Calculated properties

We ran HSE06 on ordered Cs0.25K0.25Rb0.5LiTe [I4mm] (biaxially strained by -0.75% in the (001) plane) and found that its calculated minimum direct band gap is 3.124 eV.
We ran PBEsol on In4AlGaP4Sb2 [P1] and found that its formation energy from the elements is -0.19 eV atom⁻¹.
When Zr2InN [R-3m] is calculated with PET-OMAD-S (machine-learned potential), the shear modulus (VRH average) is 64.90 GPa, the Young's modulus (Voigt–Reuss–Hill average) is 166.3 GPa, the stiffness matrix element C11 is 228.0 GPa, the stiffness matrix element C12 is 68.47 GPa, the stiffness matrix element C13 is 80.31 GPa and the stiffness matrix element C33 is 225.9 GPa.
We ran r2SCAN on BeLiVO4 [I-4] and found that its average volume per atom is 11.0 Å³ per atom.
When Ag2ZnSiTe4 [I-42m] is calculated with PET-OMat-S (machine-learned potential), the stiffness matrix element C44 is 21.64 GPa, the highest Γ-point phonon frequency of the simulation cell is 325.6 cm⁻¹, the νH is 0.326, the isotropic aggregate VP is 3.318 km s⁻¹, the shear sound speed (polycrystalline) is 1.688 km s⁻¹ and the elastic Debye temperature θD is 179.5 K.
When Sc2ZrIn [P4/mmm] is calculated with LDA, the calculated bandgap is 0.00 eV.
When scandium(III) phosphate (ScPO4) [P2/c] is calculated with LDA, the effective mass of electrons is 1.21 m_e.
When ordered SrMgSi0.5Ge0.5 [P4mm] (-2.25% uniaxial deformation along [110]) is calculated with PBEsol, the lowest optical-branch frequency at the BZ center (negative for an imaginary mode) is 94.07 cm⁻¹.
When In5PBi2Sb2 [R3m] is calculated with MS-B86bl, the calculated bandgap is 0.00 eV.
We ran HSE06 on CsKLi2ZrTe4 [P2] and found that its shear sound speed (polycrystalline) is 1.230 km s⁻¹ and its elastic Debye temperature θD is 122.1 K.
When MgPbCdZnTe4 [P2/m] (at the lattice parameters of MgPbCdSnTe4) is calculated with PBEsol, the lowest optical-branch frequency at the BZ center (negative for an imaginary mode) is -64.86 cm⁻¹.
When ZnCdSeTe [R3m] is calculated with r2SCAN, the average volume per atom is 28.7 Å³ per atom.